First-principles data

Formula & Space group & Case & Functional & Remark & Result \\
\hline
tetragonal Y$_2$Pt$_3$CuGe$_4$ & P$\bar{4}$m2, no. 115 & Cu$_{\mathrm{Y}}^{0}$, 30-atom supercell & PBEsol & - & density of states within about 0.4 eV of the Fermi level 0.440 states/eV per atom \\
ZrTi3NbN5 & R3m & - & SOGGA & - & density of states within about 0.4 eV of the Fermi level 0.411 states/eV per atom \\
L12 Ni$_3$Ge & - & - & AM05 & - & density of states within about 0.4 eV of the Fermi level 0.685 states/eV per atom \\
tetragonal Ba$_2$IrPt$_3$Ge$_4$ & P$\bar{4}$m2, no. 115 & - & r2SCAN+SOC & - & density of states within about 0.4 eV of the Fermi level 0.534 states/eV per atom \\
PdCuSn & I4/mmm & - & PBEsol & - & density of states within about 0.4 eV of the Fermi level 0.349 states/eV per atom \\
corundum-type divanadium trioxide & - & H$_{\mathrm{O}}$, 16.7% H doping & PBEsol & doubtful: it relaxed to a cell whose proportions differ from the given one's by over 8% & density of states within about 0.4 eV of the Fermi level 0.622 states/eV per atom; spin polarisation near the Fermi level -9.75 %; net spin moment of the cell 0.841 μB; largest spin moment on one atom 0.996 μB \\
triclinic Sc$_5$SbTe$_5$ & P$\bar{1}$, no. 2 & - & r2SCAN & - & density of states within about 0.4 eV of the Fermi level 0.430 states/eV per atom \\
orthorhombic Ga$_2$AlP$_2$Sb & Fmmm, no. 69 & - & HSE06 & - & density of states within about 0.4 eV of the Fermi level 0.376 states/eV per atom \\